Computed values

With r2SCAN meta-GGA, we obtain for ordered Rb<sub>0.25</sub>K<sub>0.75</sub>NO<sub>3</sub> (R32, rhombohedral) a K quadrupolar coupling magnitude of 0.471 MHz and a highest nuclear quadrupole resonance frequency of potassium of 0.239 MHz.
With r2SCAN meta-GGA, we obtain for Ti$_{2}$BiS (R$\bar{3}$m) a Bi quadrupolar coupling magnitude of 317 MHz, a highest nuclear quadrupole resonance frequency of bismuth of 52.9 MHz, a V$_{zz}$ at the S nucleus of -0.96 ×10²¹ V/m², a S-site field-gradient asymmetry parameter of 0.00, a S quadrupolar coupling magnitude of 1.61 MHz and a highest nuclear quadrupole resonance frequency of sulfur of 0.805 MHz.
With r2SCAN+rVV10, we obtain for VOTe (Pmmn) an O quadrupolar coupling magnitude of 0.702 MHz, a highest nuclear quadrupole resonance frequency of oxygen of 0.209 MHz, a V$_{zz}$ at the Te nucleus of 34.6 ×10²¹ V/m² and a Te-site field-gradient asymmetry parameter of 0.74.
Calculations on RbVO$_{2}$(SO$_{4}$)·3H$_{2}$O (P2$_{1}$) with r2SCAN meta-GGA yield a V quadrupolar coupling magnitude of 9.34 MHz, a highest nuclear quadrupole resonance frequency of vanadium of 1.81 MHz, a V$_{zz}$ at the S nucleus of -3.14 ×10²¹ V/m², a S-site field-gradient asymmetry parameter of 0.26, a S quadrupolar coupling magnitude of 5.26 MHz and a highest nuclear quadrupole resonance frequency of sulfur of 2.66 MHz.
Calculations on Ba$_{2}$SrCu$_{3}$O$_{6}$ (P4/mmm) with r2SCAN+U yield a Sr quadrupolar coupling magnitude of 53.5 MHz and a highest nuclear quadrupole resonance frequency of strontium of 8.92 MHz.
Calculations on C$_{12}$H$_{14}$IN$_{6}$O$_{2}$S (P$\bar{1}$) with r2SCAN+rVV10 yield an I quadrupolar coupling magnitude of 71.7 MHz and a highest nuclear quadrupole resonance frequency of iodine of 19.3 MHz.
Calculations on C$_{11}$H$_{14}$BCoF$_{4}$ (Cc) with r2SCAN+rVV10 yield a B quadrupolar coupling magnitude of 0.083 MHz and a highest nuclear quadrupole resonance frequency of boron of 0.046 MHz.
Calculations on BaAu$_{2}$ZnGa (I$\bar{4}$m2) with r2SCAN meta-GGA yield a Zn quadrupolar coupling magnitude of 7.72 MHz, a highest nuclear quadrupole resonance frequency of zinc of 2.32 MHz, a V$_{zz}$ at the Ga nucleus of -2.52 ×10²¹ V/m², a Ga-site field-gradient asymmetry parameter of 0.00, a Ga quadrupolar coupling magnitude of 10.4 MHz and a highest nuclear quadrupole resonance frequency of gallium of 5.21 MHz.
Calculations on Sc$_{2}$CoPt$_{3}$Si$_{4}$ (P$\bar{4}$m2) with r2SCAN meta-GGA yield a Co quadrupolar coupling magnitude of 44.6 MHz and a highest nuclear quadrupole resonance frequency of cobalt of 9.57 MHz.
With r2SCAN meta-GGA, we obtain for BaSrPd$_{2}$In$_{2}$ (P$\bar{3}$m1) a Sr quadrupolar coupling magnitude of 17.6 MHz, a highest nuclear quadrupole resonance frequency of strontium of 2.93 MHz, a V$_{zz}$ at the Pd nucleus of 6.63 ×10²¹ V/m², a Pd-site field-gradient asymmetry parameter of 0.00, a Pd quadrupolar coupling magnitude of 106 MHz and a highest nuclear quadrupole resonance frequency of palladium of 31.7 MHz.
Calculations on C$_{14}$H$_{14}$ClNO$_{4}$ (P$\bar{1}$) with r2SCAN+rVV10 yield a Cl quadrupolar coupling magnitude of 68.7 MHz and a highest nuclear quadrupole resonance frequency of chlorine of 34.6 MHz.
Calculations on CsRb$_{2}$AlS$_{3}$ (C2/m) with r2SCAN+rVV10 yield an Al quadrupolar coupling magnitude of 6.99 MHz and a highest nuclear quadrupole resonance frequency of aluminum of 1.99 MHz.
Calculations on ordered Zr$_{1.5}$Ti$_{0.5}$Bi (Immm) with r2SCAN meta-GGA yield a Bi quadrupolar coupling magnitude of 5.31 MHz and a highest nuclear quadrupole resonance frequency of bismuth of 0.854 MHz.
Calculations on Ca2ZrWO6 (P21/c) with r2SCAN+U yield a Zr quadrupolar coupling magnitude of 24.4 MHz, a highest nuclear quadrupole resonance frequency of zirconium of 6.94 MHz, a V$_{zz}$ at the W nucleus of -22.9 ×10²¹ V/m² and a W-site field-gradient asymmetry parameter of 0.18.
Calculations on arsenic triiodide (R$\bar{3}$) with r2SCAN+rVV10 yield an I quadrupolar coupling magnitude of 1016 MHz and a highest nuclear quadrupole resonance frequency of iodine of 287 MHz.
With r2SCAN+rVV10, we obtain for Sr$_{2}$CaBi$_{2}$ (Ibam) a Ca quadrupolar coupling magnitude of 1.86 MHz, a highest nuclear quadrupole resonance frequency of calcium of 0.370 MHz, a V$_{zz}$ at the Bi nucleus of -4.90 ×10²¹ V/m², a Bi-site field-gradient asymmetry parameter of 0.68, a Bi quadrupolar coupling magnitude of 50.0 MHz and a highest nuclear quadrupole resonance frequency of bismuth of 8.02 MHz.